We ran r2SCAN meta-GGA on tetragonal Y5Zr4Co4 (I4/m) and found that its resistivity times mean free path along worst axis is 44.0 ×10⁻¹⁶ Ω m² and its spin polarisation of current is 12 %.
When Y5Pt2 (C2/c) is calculated with r2SCAN meta-GGA, the resistivity times mean free path along worst axis is 29.4 ×10⁻¹⁶ Ω m².
We ran r2SCAN meta-GGA on La5Au4In (P4/mmm) and found that its resistivity times mean free path along worst axis is 17.1 ×10⁻¹⁶ Ω m².
We ran r2SCAN meta-GGA on monoclinic LaPdScS3 (P21/m) and found that its resistivity times mean free path along worst axis is 416 ×10⁻¹⁶ Ω m².
When rhombohedral BaAu6Ge3 (R3) is calculated with r2SCAN meta-GGA, the resistivity times mean free path along worst axis is 21.5 ×10⁻¹⁶ Ω m².
When hexagonal SrCu2Ga (P63/mmc) is calculated with r2SCAN meta-GGA, the resistivity times mean free path along worst axis is 48.6 ×10⁻¹⁶ Ω m².
We ran r2SCAN meta-GGA on tetragonal FeNi9Ga2 (P4/mmm) and found that its resistivity times mean free path along worst axis is 15.5 ×10⁻¹⁶ Ω m² and its spin polarisation of current is 48 %.
When tetragonal NaLaCo4P4 (P4/mmm) is calculated with r2SCAN meta-GGA, the resistivity times mean free path along worst axis is 19.1 ×10⁻¹⁶ Ω m² and the spin polarisation of current is 21 %.
We ran r2SCAN meta-GGA on RhPd4Pt5 (P4/mmm) and found that its resistivity times mean free path along worst axis is 8.43 ×10⁻¹⁶ Ω m² and its spin polarisation of current is 9 %.
We ran r2SCAN meta-GGA on hexagonal EuPd3Al2 (P6/mmm) and found that its resistivity times mean free path along worst axis is 33.4 ×10⁻¹⁶ Ω m² and its spin polarisation of current is -23 %.
When rhombohedral BaCaIrGa (R3m) is calculated with r2SCAN+rVV10, the resistivity times mean free path along worst axis is 36.2 ×10⁻¹⁶ Ω m².
We ran r2SCAN meta-GGA on Ta6Nb3Te2S3 (P21/m) and found that its resistivity times mean free path along worst axis is 52.7 ×10⁻¹⁶ Ω m².
We ran r2SCAN meta-GGA on orthorhombic Ho2ReC2 (Pnma) and found that its resistivity times mean free path along worst axis is 32.0 ×10⁻¹⁶ Ω m².
When rhombohedral Ba2PtCuZn6 (R-3m) is calculated with r2SCAN meta-GGA, the resistivity times mean free path along worst axis is 24.2 ×10⁻¹⁶ Ω m².
We ran r2SCAN meta-GGA on tetragonal ZrNi5Al2 (I4/mmm) and found that its resistivity times mean free path along worst axis is 31.1 ×10⁻¹⁶ Ω m².
When tetragonal Nb2CrSi2 (P4/mbm) is calculated with r2SCAN meta-GGA, the resistivity times mean free path along worst axis is 29.0 ×10⁻¹⁶ Ω m² and the spin polarisation of current is -6 %.